Simulation summary

bilayer with Bi2Se3 on top of InSe
functional: r2SCAN+rVV10 with HSE06 band edges
remark: this method failed a lab check: barrier for holes
hole barrier from the lower sheet into the upper: -0.172 eV